First-principles data

gas-phase reaction GaH2(iPr) → GaH2 + iPr | a collision-limit estimate on CCSD(T)//PBE0-D3(BJ) (remark: not checked against measurements) | common logarithm of an upper bound on the high-pressure-limit rate constant in s⁻¹ at 200 °C -12.8 | common logarithm of an upper bound on the high-pressure-limit rate constant in s⁻¹ at 300 °C -7.3 | common logarithm of an upper bound on the high-pressure-limit rate constant in s⁻¹ at 400 °C -3.5
monoclinic HfO₂, Ru_Hf, total spin moment of 2 μB in the +2 charge state and 3 μB in the +1 charge state | r2SCAN (remark: a lower electronic state was found; the host also self-traps holes; from an extrapolated curve; such barriers missed their lab check, and real ones can be far lower) | classical barrier for hole capture at charge state +1 (configuration-coordinate diagram) 0.24 eV | Marcus barrier for hole capture in charge state +1 0.25 eV
Zr2PdSb3 [P-4m2], r2SCAN structure | PBEsol + Boltzmann transport with a constant mean free path (remark: not checked against measurements) | orbital magnetoresistance with the field perpendicular to the current (three-axis average, field × mean free path = 100 T nm) 2.9 % | orbital magnetoresistance with the field perpendicular to the current (three-axis average, field × mean free path = 1000 T nm) 79 % | longitudinal orbital magnetoresistance Δρ/ρ at Bℓ = 100 T nm, averaged over three axes 1.1 % | longitudinal orbital magnetoresistance Δρ/ρ at Bℓ = 1000 T nm, averaged over three axes 11 %
an isolated pair of neutral P and Au atoms, lowest electronic state found, head-on collision, by centre-of-mass energy | scalar-relativistic r²SCAN (remark: not checked against measurements) | closest-approach distance at 1000 eV 0.588 Å | closest-approach distance at 3000 eV 0.4126 Å
zinc blende AlAs, Si_As | r²SCAN with HSE06 band edges + a polaron self-interaction correction (remark: may be too deep; this method missed its lab check) | (0/−) charge transition level above the VBM 0.57 eV | (0/−) charge transition level below the CBM 1.52 eV
gaseous SiMe3I, name: iodotrimethylsilane | PBE0-D3(BJ)//ωB97X-D3(BJ) (remark: not checked against measurements; the ion is at best metastable) | anion vertical detachment energy (anion consists of loosely bound fragments) 2.98 eV
gas-phase dissociation ZrEtCl3 → ZrCl3 + C2H5 | B2GP-PLYP-D3(BJ)//ωB97X-D3(BJ) (remark: not checked against measurements) | bond dissociation energy (BDE) at 0 K 2.85 eV
N vacancy with added F near the interface of SiO2 on the polar faces of GaN, in the GaN, 1.3 Å away from interface 1 with SiO₂, gallium face (0001) | r2SCAN (remark: one site in one model; the defect moves or rebonds away from this site; includes a wider rearrangement of the stack; not checked against measurements) | binding energy (positive if bound) relative to interstitial F 4.9 Å into the GaN (Fermi level at the CBM of GaN) 2.65 eV
Pca2₁ HfO₂ with 6.25% Nb on cation sites and 3.12% N on anion sites, no applied stress, one SQS realization with cell contents Hf₃₀Nb₂O₆₂N₂ | HSE06 (remark: not checked against measurements) | one third of the trace of the optical dielectric tensor 4.60
decomposition step of surface-bound cyclic CH(O)CHCHCHCHCHCHCH to cyclic C(O)CHCHCHCHCHCHCH plus adsorbed H on Cu(111) | r²SCAN+rVV10//rev-vdW-DF2 (remark: the same calculation in rev-vdW-DF2 missed its lab check) | activation barrier relative to the adsorbed reactant 0.76 eV
Si(001)-(2×1)-H surface, reaction GaCl3(g) + H* → GaCl2* + HCl(g) (exchange with a surface group; the two bonds swap partners) at a surface Si atom, surface cell area 2.36 nm² | r²SCAN+rVV10 | difference in zero-point energy between the transition state and the adsorbed state -0.10 eV | difference in zero-point energy between the transition state and the separated reactants -0.09 eV | ZPE shift of the initial-state adsorption energy (before reaction) 0.01 eV | zero-point correction to ΔE_rxn, from the separated reactants to the separated products -0.04 eV
wurtzite GaN, Fe_Ga–V_Ga pair, charge -2, spin 3, about C1 symmetry, nucleus: N with 3 Ga at 1.92 to 1.93 Å, 3.88 Å from the atom with the most spin | HSE06 | smallest-magnitude principal value of the ¹⁴N hyperfine tensor -0.13 MHz | intermediate-magnitude principal value of the ¹⁴N hyperfine tensor -0.27 MHz | principal ¹⁴N hyperfine coupling constant of largest magnitude 19.2 MHz | core contribution to A_iso(¹⁴N) -6.58 MHz
a-InGaZnO₄ at a low density of 4.75 g/cm³, Ga atom (neighbours O at 1.80, 1.83, 1.89 and 1.91 Å; nearest metal Zn at 3.04 Å; 2.96 Å from the defect) at interstitial H (charge 0; as H on metal; nearest metals In at 1.8 Å, Ga at 3.0 Å, Ga at 3.6 Å, Zn at 3.6 Å and Zn at 4.3 Å) | HSE06 on r²SCAN geometries (remark: a learned potential made the glass; the structure isn't a minimum in HSE06; this form is never the stable one in HSE06) | spin-up minus spin-down s-electron count in the atomic PAW sphere -0.002 electrons | np↑ − np↓ within the atomic PAW sphere -0.002 electrons | d-orbital spin population in the atom's PAW sphere 0.000 electrons
lone tungsten atom on a free-standing one-layer 1H-MoS₂ membrane with a top-side S vacancy dimer, relaxed adsorption geometry, approach from above, periodic sheet of 79 atoms | HSE06+rVV10 on r²SCAN+rVV10 geometries | HOMO level, with the atom-side vacuum level as zero -5.67 eV | LUMO energy referenced to vacuum at the atom-bearing face -4.47 eV
amorphous SiO₂ bearing 4.1 OH groups per square nanometer, O atom (in a molecule with no bond to the surface; bonded to H and C; donating an H bond to O) of intact adsorbed HCOOH, surface coverage 0.69 nm⁻² | r²SCAN on r²SCAN+rVV10 geometries (remark: one small patch, and a learned potential made the glass; the surface is metastable, as it has a lower form) | ground-state Bader charge of O -1.23 e | Bader charge of O with the core hole (hole charge included) -0.73 e | Bader electrons gained by the adsorbate upon core-hole creation (overestimates the charge transfer) 0.11
surface reaction CH₂CHCHCO(ads) + O(ads) → CHCHCHCO(ads) + OH(ads) on Rh(211) | harmonic transition-state theory on optB88-vdW//rev-vdW-DF2 (remark: the same calculation in rev-vdW-DF2 missed its lab check on barriers) | lg(kf/s⁻¹) at 200 °C, site-normalised, unit coverages -0.3 | lg(kf/s⁻¹) at 300 °C, site-normalised, unit coverages 1.9 | lg(kf/s⁻¹) at 400 °C, site-normalised, unit coverages 3.5 | log10(k_rev/s⁻¹) at 300 °C, per site at unit coverages 0.6
Ru(0001) with Zr in a quarter of its top layer | r²SCAN+rVV10 (remark: the added element's arrangement is assumed) | d-band center of surface-layer Ru relative to the Fermi level -1.38 eV | d-band center of surface-layer Zr relative to the Fermi level 1.25 eV
clean W(110) single-crystal surface, ordered monolayer of the thiol C12H26S (R-SH → RS* + ½ H2, R = dodecyl), 4.04 × 10¹⁴ molecules/cm², 2 per cell | r²SCAN+rVV10 on rev-vdW-DF2 geometries (remark: not checked against measurements) | grafting energy per molecule from the vapour onto the ungrafted surface (favourable when negative) -3.54 eV | bare-substrate work function 5.02 eV
alpha-MoSi2 [I4/mmm] | optB88-vdW//rev-vdW-DF2 | formation energy -0.33 eV per atom [measured: formation enthalpy = -31.48 kcal/mol, or -0.455 eV/atom (298 K)]
surface reaction CH₂CHO(ads) + O(ads) → CHCHO(ads) + OH(ads) on Mo(321) | optB88-vdW//rev-vdW-DF2 (remark: the same calculation in rev-vdW-DF2 missed its lab check) | Ea relative to separately adsorbed reactants 1.42 eV
zinc blende GaAs, Si_Ga–V_As pair, total spin moment of 0 μB in the 0 charge state and 1 μB in the -1 charge state | HSE06 (remark: the same atoms are lower as another defect; such values missed their lab check) | E(q = 0, Req of q = -1) − E(q = 0, Req of q = 0) 0.34 eV | E(q = -1, Req of q = 0) − E(q = -1, Req of q = -1) 0.50 eV
gaseous SnMe3(NHtBu)⁺, doublet, cation of: (tert-butylamido)trimethyltin | ωB97X-D3(BJ) | central atom–ligand distance d(Sn–C) 2.112 Å | Sn–N interatomic distance 2.200 Å | smallest C–Sn–C bond angle 116 deg | widest angle at tin between two Sn–C bonds 118 deg | θ_min(C–Sn–N) 97 deg | largest ∠C–Sn–N 103 deg
gas-phase reaction Nb(vinyl)Cl4 → NbCl4 + vinyl | a collision-limit estimate on ωB97M-V//PBE0-D3(BJ) (remark: not checked against measurements) | common logarithm of an upper bound on the high-pressure-limit rate constant in s⁻¹ at 200 °C -1.6 | common logarithm of an upper bound on the high-pressure-limit rate constant in s⁻¹ at 300 °C 1.9 | common logarithm of an upper bound on the high-pressure-limit rate constant in s⁻¹ at 400 °C 4.4
amorphous In-Ga-Zn oxide (In:Ga:Zn = 1:2:1), In atom (bonded to 6 O; 2.94 Å from the defect) at interstitial H (charge +1; as a hydroxyl; nearest metals Ga at 2.4 Å, In at 2.6 Å, In at 2.7 Å, In at 2.9 Å and In at 3.0 Å) | r2SCAN (remark: such values missed their lab check, which had only other elements; a learned potential made the glass) | ¹¹⁵In quadrupolar coupling constant C_Q -112 MHz | EFG asymmetry parameter η 0.22